Computed values

We ran transition-state theory on HSE06-D3(BJ)//r2SCAN+rVV10 on the reaction [C4H11O2Si]* + Ru(tmm)(CO)3 → [C4H11O2Si]Ru(tmm)(CO)2* + CO (Ru(tmm)(CO)3 = tricarbonyl(trimethylenemethane)ruthenium) at a full inhibitor layer of butyltrihydroxysilane (bound by Si(nBu)(OH)3 + H* → SiC4H11O2* + H2O; 2.8 per nm²) on amorphous SiO₂ with 4.1 OH per 100 Å² of surface (1.45 nm² surface unit cell, gas-phase pressure of 10 Pa) (remark: not checked against measurements; an unconfirmed saddle; one patch of a glass that a learned potential made; the separated products may be too high; the slab has a lower form; with estimated vibrations) and found that its log10 of the site-normalised net rate (s⁻¹) at 150 °C, parallel reactions not considered is -14.7, its log10 of the site-normalised net rate (s⁻¹) at 250 °C, parallel reactions not considered is -12.2 and its log10 of the site-normalised net rate (s⁻¹) at 350 °C, parallel reactions not considered is -10.5. When the reaction SiH3(NiPr2) → SiH2(NiPr2)* + H* (SiH3(NiPr2) = (diisopropylamino)silane) on bare Ru(0001) (1.01 nm² cell, gas at 10 Pa) is calculated with transition-state theory on rev-vdW-DF2//r2SCAN+rVV10 (remark: this method missed its lab check on sticking probabilities; a lower, reacted state exists; an upper limit; no saddle was found; other bonds change too), the log10 of the site-normalised net rate (s⁻¹) at 150 °C, parallel reactions not considered is 4.3, the log10 of the site-normalised net rate (s⁻¹) at 250 °C, parallel reactions not considered is 4.3, the log10 of the site-normalised net rate (s⁻¹) at 350 °C, parallel reactions not considered is 4.3 and the log10 of the site-normalised net rate (s⁻¹) at 450 °C, parallel reactions not considered is 4.2. We ran transition-state theory on r2SCAN+rVV10 on the reaction N-[C2H6ClSi]* + MoCl5 → N-MoCl4* + [C2H6ClSi]Cl at a full inhibitor layer of dichlorodimethylsilane (bound by SiMe2Cl2 + H* → SiC2H6Cl* + HCl; 2.6 per nm²), less one molecule per cell, on a-Si₃N₄ with 4.3 NH₂/nm² and 4.3 NH/nm² (1.16 nm² surface unit cell, gas-phase pressure of 10 Pa) (remark: not checked against measurements; a structure isn't fully relaxed; from a constrained structure, not a true saddle; its edge-sharing tetrahedra may be unusually reactive; one patch of a glass that a learned potential made; the final products' energy is unknown; the slab has a lower form; with estimated vibrations) and found that its log10 of the site-normalised net rate (s⁻¹) at 250 °C, parallel reactions not considered is -33.4, its log10 of the site-normalised net rate (s⁻¹) at 400 °C, parallel reactions not considered is -26.4 and its log10 of the site-normalised net rate (s⁻¹) at 550 °C, parallel reactions not considered is -22.0. When the reaction O-H* + Ru(EtCp)(NC4H4) → O-Ru(NC4H4)* + EtCpH (Ru(EtCp)(NC4H4) = (ethylcyclopentadienyl)(pyrrolyl)ruthenium) on amorphous Al₂O₃ with 7.2 OH per 100 Å² of surface (1.11 nm² surface unit cell, gas-phase pressure of 10 Pa) is calculated with transition-state theory on ωB97M-V//r2SCAN+rVV10 (remark: r2SCAN+rVV10 missed its lab check on sticking probabilities; a lower path may exist; an upper limit; one patch of a glass that a learned potential made; the slab has a lower form; with estimated vibrations), the log10 of the site-normalised net rate (s⁻¹) at 150 °C, parallel reactions not considered is -23.6, the log10 of the site-normalised net rate (s⁻¹) at 250 °C, parallel reactions not considered is -15.8, the log10 of the site-normalised net rate (s⁻¹) at 350 °C, parallel reactions not considered is -10.5 and the log10 of the site-normalised net rate (s⁻¹) at 450 °C, parallel reactions not considered is -8.0. We ran transition-state theory on rev-vdW-DF2//r2SCAN+rVV10 on the reaction Hf(NMe2)4 → C8H23HfN4* + H* (by C-H scission; Hf(NMe2)4 = tetrakis(dimethylamido)hafnium) at a full inhibitor layer of ethanol (bound by EtOH → C2H5O* + ½ H2; 6.7 per nm²) on clean W(110) (1.48 nm² surface unit cell, gas-phase pressure of 10 Pa) (remark: not checked against measurements; a product has no bond to the surface, and might desorb; an unconfirmed saddle; assumes that the H is carried off; its electronic state is in doubt; the inhibitors move aside, over an unknown barrier; with estimated vibrations) and found that its log10 of the site-normalised net rate (s⁻¹) at 150 °C, parallel reactions not considered is -26.3, its log10 of the site-normalised net rate (s⁻¹) at 250 °C, parallel reactions not considered is -22.6 and its log10 of the site-normalised net rate (s⁻¹) at 350 °C, parallel reactions not considered is -20.0.